Computed values

According to LDA, w-GaN:In with In at 41.7% of cation sites (stress-free, Ga28In20N48 SQS supercell, one configuration) (remark: not checked against measurements) has a longitudinal sound speed along c at open circuit of 7.00 km/s.
According to scalar-relativistic PBE0, a pair of neutral Si and Mo atoms in vacuum (pair energy minus the sum of the isolated-atom energies, lowest state found) (remark: not checked against measurements) has an interaction energy (0.2 Å apart) of 10742.0 eV, an interaction energy (0.25 Å apart) of 6581.2 eV, an interaction energy (0.3 Å apart) of 4298.3 eV, an interaction energy (0.35 Å apart) of 2972.7 eV, an interaction energy (0.4 Å apart) of 2142.9 eV and an interaction energy (0.45 Å apart) of 1551.3 eV.
At the r2SCAN+rVV10 level, the reaction O-H* + O-ZnMe* → (O)2Zn* + CH4 (later ligand exchange; following O-H* + ZnMe2 → O-ZnMe* + CH4; the grafted Zn is bonded to one O of the surface) on amorphous SiO2 with 4.1 OH per nm² (1.45 nm² cell) (remark: one patch of a glass that a learned potential made) shows a H-C distance at the transition state (a bond that the reaction forms) of 1.39 Å, a Zn-O distance at the transition state (a bond that the reaction forms) of 2.11 Å, a O-H distance at the transition state (a bond that the reaction breaks) of 1.30 Å, a Zn-C distance at the transition state (a bond that the reaction breaks) of 2.07 Å and a lower bound on the transition state's imaginary frequency of 1316 cm-1.
At the r²SCAN level, an O atom (bonded to 2 In, 1 Ga and 1 Zn; 3.55 Å from the defect) at interstitial H (charge -1; as a hydroxyl; nearest metals Zn at 2.5 Å, Ga at 2.8 Å, In at 2.8 Å, In at 3.0 Å and In at 3.0 Å) in amorphous indium gallium zinc oxide with an atomic ratio of In:Ga:Zn = 2:1:1 (remark: not checked against measurements; a learned potential made the glass; it may ionize in a larger cell; metals trap two of the electrons, and in HSE06 such forms are almost never as stable as charge +1; without the cell's charged background, about 0.2 eV higher per unit of positive charge; with the core hole its sign may differ) shows an initial-state O 1s binding-energy shift (relative to its element's mean in the defect-free film) of 0.41 eV and an initial-state O 1s binding-energy shift (relative to the same atom without the defect) of 0.03 eV.
According to transition-state theory on r2SCAN+rVV10, the reaction Hf(NMe2)4 → Hf(NMe2)3* + NMe2* (dissociative adsorption) on unpassivated Ru(0001) surface (1.01 nm² supercell) (remark: this method missed its lab check on barriers; crowded by its periodic images) has a log10 of the rate constant of crossing the barrier in s⁻¹ (from the adsorbed state, 100 °C) of 3.8, a log10 of the rate constant of crossing the barrier in s⁻¹ (from the adsorbed state, 200 °C) of 5.7, a log10 of the rate constant of crossing the barrier in s⁻¹ (from the adsorbed state, 300 °C) of 7.0 and a log10 of the rate constant of crossing the barrier in s⁻¹ (from the adsorbed state, 400 °C) of 7.9.
According to r2SCAN+rVV10, a Cl atom (bonded to 3 Mo of the surface) of the adsorbed product of the step MoOCl4 → MoOCl3* + Cl* on Mo(110) (clean surface) (surface coverage 0.89 nm⁻²) (remark: the product may have lower forms) has a shortest bond length Cl-Mo (to the surface) of 2.51 Å, a longest bond length Cl-Mo (to the surface) of 2.58 Å and a height above the adsorbate-free surface's top heavy atom of 1.9 Å.
At the optB88-vdW//rev-vdW-DF2 level, the reaction CHCHC* → CHC* + CH* on Ni(111) (remark: not checked against measurements) shows a reaction energy (each species adsorbed separately) of -0.04 eV.
According to r²SCAN, an ordered alloy with Sn on 1 of 16 Si sites in Si (Fd-3m) (neutral Si15Sn cell of symmetry F-43m, in tension along [111], other stresses relaxed) has a transverse strain (along [1-10], at 15% tensile strain) of -1.6 %, a transverse strain (along [1-10], at 17.5% tensile strain) of -1.8 %, a transverse strain (along [1-10], at 20% tensile strain) of -2.0 % and a transverse strain (along [1-10], at 22.5% tensile strain) of -2.1 %.
At the ωB97M-V//ωB97X-D3(BJ) level, the gas-phase dissociation TaCl5(NCMe)⁺ → TaCl5 + MeCN⁺ (NCMe: acetonitrile) (remark: not checked against measurements) shows a dissociation energy at 0 K of 3.33 eV.
According to HSE06 on r2SCAN geometries, an O atom (bonded to 2 In and 2 Zn; 3.55 Å from the defect) at interstitial H (charge -1; as a hydroxyl; nearest metals Zn at 2.6 Å, In at 2.6 Å, In at 2.7 Å, Ga at 3.0 Å and In at 3.4 Å) in a-InGaZnO4 (cooling rate 270 K/ps) (remark: such values missed their lab check; a learned potential made the glass; metals trap two of the electrons, and in HSE06 such forms are almost never as stable as charge +1) has a quadrupole coupling C_Q of ¹⁷O of 3.15 MHz.
At the r²SCAN level, the Σ13 (31-40)[0001] symmetric tilt grain boundary in hcp Hf (remark: not checked against measurements; may depend on the cell's size; the boundary is a wide layer) shows a work of separation to the crystal's plain, relaxed faces of 3.33 J/m².
According to LDA, Zn-Hf co-doped wurtzite GaN with 12.5% Zn and 12.5% Hf on the cation sites (σ = 0, monodomain, single SQS configuration, Ga36Zn6Hf6N48) (remark: not checked against measurements) has a piezoelectric constant e33 of 1.56 C/m², a piezoelectric constant e31 of -0.60 C/m², a piezoelectric constant e15 of -0.29 C/m² and a piezoelectric constant e31,f of a clamped film of -1.24 C/m².
According to r2SCAN on r2SCAN+rVV10 geometries, intact adsorbed MoF6 on Ir(111) with a quarter monolayer of O adsorbed at fcc hollows in a (2×2) pattern (surface coverage 0.98 nm⁻²) (remark: partly dissociated, with a bond stretched by over 18%; a bond of the surface opens) has a work function with the adsorbate of 7.10 eV.
At the optB88-vdW//rev-vdW-DF2 level, the reaction N2* → 2 N* on Si-terminated CoSi2(111) precovered with 16.1 Si per nm² (1.12 nm² cell) (remark: not checked against measurements; the surface itself rearranges; the products may have a lower form, or attract) shows a reaction energy (each species adsorbed separately) of 0.28 eV.
According to HSE06 on r2SCAN geometries, an O atom (bonded to 2 In and 2 Zn at 2.02 to 2.24 Å) in amorphous indium gallium zinc oxide with an atomic ratio of In:Ga:Zn = 4:2:3 (quenched structure 4, no defects) (remark: such values missed their lab check; a learned potential made the glass; the sign means little, as η is near 1) has a quadrupole coupling C_Q of ¹⁷O of -2.81 MHz.
According to r²SCAN, Ge on Al's site in InAl7N8 (Cm) (an ordered alloy, on the 4b site with 4 N neighbours at a mean 1.89 Å) has a unpaired electrons (charge +1) of 0.0 and a unpaired electrons (charge 0) of 1.
At the PBE0-D3(BJ) level, gaseous SeH(OH) shows a Se-H distance (centre to ligand) of 1.475 Å, a Se-O distance (centre to ligand) of 1.800 Å, an intrinsic atomic orbital charge on the central Se of 0.27 e and a Bader charge on the central Se of 0.58 e.
At the rev-vdW-DF2//r2SCAN+rVV10 level, CF2 on C-type (bixbyite) In2O3(111) after fluorination to 3.4 bridging F per square nanometre (coverage 0.56 per nm², reacted: split into CF (on O) and F (on In), 1 C-F bond opened) (remark: not checked against measurements; electrons probably enter the slab's conduction band, so it's sensitive to the cell and method; other products may be lower) shows a reactive adsorption energy from the gas (negative if exothermic) of -3.06 eV.
According to r2SCAN + defect scattering theory, aluminum-site gallium (GaAl) in cubic RuAl (Pm-3m) (remark: not checked against measurements) has a residual resistivity in the dilute limit of 0.391 μΩ cm per at.%.
At the HSE06 level, a silicon–vacancy defect pair (SiN–VN) in β-Si3N4 (3-fold Si-coordinated N site (mean distance 1.73 Å) and 3-fold Si-coordinated N site (mean distance 1.74 Å), total magnetic moment 0 μB for q = 0 and 1 μB for q = -1, metastable configuration for q = -1) (remark: one charge is never the lowest (negative U)) shows a mass-weighted displacement ΔQ between the charge states (0/-1) of 1.67 amu^½ Å and a largest displacement of an atom between the charge states (0/-1) of 0.18 Å.
According to r2SCAN + Landauer transport, O at the Σ19 (331)[1-10] symmetric tilt grain boundary in fcc Cu (interstitial solute, areal density 0.9 nm⁻²) (remark: this method missed its lab check on pure metals' clean boundaries; may not be converged) has a specific resistance added to the clean boundary's of 0.108 fΩ m², a specific resistance of 0.362 fΩ m², a mean electron reflection probability of 29.5 % and a Landauer conductance per area of 0.8148 ×10¹⁵ S/m².
According to ωB97M-V//r2SCAN+rVV10, an inhibitor layer of trimethoxy(propyl)silane (bound by Si(nPr)(OMe)3 + H* → SiC5H13O2* + CH4O) on amorphous HfO2 surface bearing 6.7 OH groups per nm² (surface cell area 1.19 nm²) (remark: r2SCAN+rVV10 missed its lab check on layers' densities and losses; one patch of a glass that a learned potential made) has a saturation coverage (until sites run out or further molecules gain over 0.6 eV less than the first) of 2.5 molecules per nm².
At the RPBE//r2SCAN+rVV10 level, the reaction Mg(acac)* + F* + Hacac(g) → Mg(acac)2* + HF(g) at a top Mg atom (originally bonded to 5 F) on MgF2 surface with (110) orientation (1.58 nm² supercell) (remark: not checked against measurements; a state may be metastable) shows a reaction energy of the ligand's uptake of 1.34 eV.
According to LDA, wurtzite AlN with Zn on 16.7% of the cation sites and Zr on 16.7% of the cation sites ((0001) film at +3% biaxial strain, one quasi-random Al32Zn8Zr8N48 cell, single domain) (remark: not checked against measurements) has a piezoelectric constant e33 of 3.20 C/m², a piezoelectric constant e31 of -0.57 C/m², a piezoelectric constant e15 of -0.16 C/m² and a piezoelectric constant e31,f of a clamped film of -2.59 C/m².
At the rev-vdW-DF2 level, NH2 adsorbed on bare W(110) (coverage 0.88 per nm², reacted: split into NH (on W) and H (on W), 1 N-H bond opened) (remark: the same calculation in r2SCAN+rVV10 missed its lab check; other products may be lower) shows a reactive adsorption energy from the gas (negative if exothermic) of -4.88 eV.
According to r2SCAN+rVV10//rev-vdW-DF2, Ni2P (P-62m) (remark: not checked against measurements) has a harmonic free energy of formation at 200 °C (from solid Ni and black phosphorus) of -0.517 eV/atom, a harmonic free energy of formation at 300 °C (from solid Ni and black phosphorus) of -0.519 eV/atom and a harmonic free energy of formation at 400 °C (from solid Ni and black phosphorus) of -0.522 eV/atom.
At the PBEsol ΔSCF on r2SCAN+rVV10 geometries level, an O atom (in C2CoNO3; bonded to N) of reacted Co(CO)3(NO) (split into C2CoNO3 (on Rh) and CO (on Rh)) on Rh(111) (clean surface) (surface coverage 1.01 nm⁻²) (remark: not checked against measurements; other products may be lower; a charge-transfer final state, so the main line may lie higher) shows a core-level O 1s binding-energy shift (relative to O bonded to N in gaseous Co(CO)3(NO), after adding the adsorbate-free surface's work function) of -2.69 eV.
According to CCSD(T)//ωB97X-D3(BJ), gaseous Si(O)HBr (name: bromohydridooxosilicon) has a vertical ionization energy of 11.08 eV.
According to rev-vdW-DF2, Al in place of one Mo atom 4.1 Å below the Si-terminated Mo3Si(110) surface (remark: this method missed its lab check on pure metals) has a substitution energy (Al taken from solid Al, Mo returned to solid Mo) of 0.74 eV.
At the B3LYP-D4/C-PCM level, the aqueous cleavage of the Si-N bond of SiF3-NHSiH3 (a cluster model of silicon nitride) by water (helped by NH3) (3 further explicit waters, etchant at 1 mol/L, associative path) (remark: this method missed its lab check; ωB97M-V's Si-N barriers are far below those from measured etch rates) shows a Gibbs energy rise at 25 °C (between the two points that set ωB97M-V's barrier) of 29.3 kJ/mol.
According to HSE06 on r2SCAN+rVV10 geometries, antipolar orthorhombic (Pbca) ZrO2 with Ge on 6.25% of the cation sites, with the dopants filling adjacent cation planes in turn, normal to the polar phase's c axis (fully relaxed Zr30Ge2O64 supercell) (remark: not checked against measurements) has a calculated band gap (counting any defect levels) of 4.9 eV.
At the r2SCAN+rVV10 level, a free-standing (110) slab of polar orthorhombic (Pca21) ZrO2 with 8 cation layers (bulk P along [001], H2O surface density of 4 per 37 Å² on each of the two faces) (remark: not checked against measurements) shows a mean bond length of O bound to 3 cations (at the surface) of 2.10 Å, a mean Bader charge of O bound to 3 cations (at the surface) of -1.31 e, a mean bond length of OH bound to 1 cation (at the surface) of 2.12 Å, a mean Bader charge of OH bound to 1 cation (at the surface) of -0.69 e, a mean bond length of OH bound to 2 cations (at the surface) of 2.20 Å and a mean Bader charge of OH bound to 2 cations (at the surface) of -0.71 e.